Computed values

gas-phase ion-pair formation e⁻ + SiMe(OMe)3 → Si(OMe)3⁺ + CH3⁻ + e⁻
functional: r²SCAN-D4//ωB97X-D3(BJ)
remark: not checked against measurements
thermochemical threshold at 0 K: 10.15 eV